Calculated properties

Compound & Space group & Method & Bulk modulus [GPa] \\
\hline
LiMg$_4$Cd$_2$AlTe$_8$ & I-4m2, No. 119 & r2SCAN+rVV10 & 36 \\
V5WO12 & Cmmm & DFT (r2SCAN) & 239 \\
NbIn7Sb8 & F-43m & r2SCAN+rVV10 & 48 \\
Mg$_2$Cd$_2$TeS$_3$ & Pmn2$_1$, No. 31 & r2SCAN+rVV10 & 55 \\
titanium oxide Ti$_4$O$_5$ & I4/m, No. 87 & DFT (PBEsol) & 220 \\
Cs2Sb3As3Te & P-1 & r2SCAN+rVV10 & 11 \\
ZnAlSiN$_3$ & I-42d, No. 122 & r2SCAN+rVV10 & 220 \\
Ni2InPb2Bi4 & Pmn21 & DFT (r2SCAN) & 26 \\
nickel copper zinc germanide Ni$_2$Cu$_2$Zn$_3$Ge & R-3m, No. 166 & r2SCAN+rVV10 & 160 \\
Ti$_2$ON & R-3m, No. 166 & DFT (r2SCAN) & 252 \\
calcium chromium tantalum oxide Ca$_{12}$Cr$_{11}$TaO$_{48}$ & C222, No. 21 & r2SCAN+U & 79 \\
Hf$_3$InB$_4$Bi & P3m1, No. 156 & DFT (r2SCAN) & 97 \\
Ca3SbN & P63/mmc & DFT (r2SCAN) & 57 \\
lithium manganese iron oxide Li$_2$MnFeO$_4$ & Imma, No. 74 & r2SCAN+U & 129 \\
Ca2MgPd13Si2 & P4mm & DFT (r2SCAN) & 134 \\
K$_5$(CN$_2$)$_2$Br & I4/mmm, No. 139 & r2SCAN+rVV10 & 35 \\
beryllium zinc phosphide BeZn$_5$P$_4$ & Pmmn, No. 59 & DFT (r2SCAN) & 80 \\
Sr2SiS4 & P21/m & r2SCAN+rVV10 & 42 \\
Rb3TaSe4 & Pmn21 & r2SCAN+rVV10 & 15 \\
magnesium cadmium vanadium fluoride Mg$_4$CdV$_3$F$_{16}$ & Imm2, No. 44 & r2SCAN+U & 102 \\
intermetallic BaCu$_3$Al$_2$ & Cmcm, No. 63 & DFT (r2SCAN) & 69 \\
RbLa$_{15}$Ge$_6$Te$_{12}$ & P-31m, No. 162 & DFT (r2SCAN) & 24 \\
KB$_5$C & P4mm, No. 99 & r2SCAN+rVV10 & 158 \\
L12 TiCo$_3$ & Pm-3m, No. 221 & DFT (PBEsol) & 236 \\
Be$_4$BCl$_3$F$_8$ & Amm2, No. 38 & DFT (r2SCAN) & 19 \\
Rh3Pt3Sn2Bi4 & P-3m1 & r2SCAN+rVV10 & 136 \\
strontium calcium arsenide Sr$_3$Ca$_2$As$_3$ & P6$_3$/mcm, No. 193 & r2SCAN+rVV10 & 43 \\
Mg$_3$TeSe$_2$ & P-3m1, No. 164 & DFT (r2SCAN) & 60 \\
scandium hafnium tungsten carbide ScHfW$_3$C$_5$ & P3m1, No. 156 & DFT (r2SCAN) & 311 \\
strontium aluminum phosphide Sr$_3$Al$_2$P$_4$ & C2/c, No. 15 & DFT (r2SCAN) & 56 \\
scandium hafnium tantalum silicide ScHf$_4$TaSi$_4$ & P4/mnc, No. 128 & DFT (r2SCAN) & 154 \\
CsRb$_5$BaBi$_4$Zr$_4$O$_{18}$ & P2/m, No. 10 & DFT (r2SCAN) & 60 \\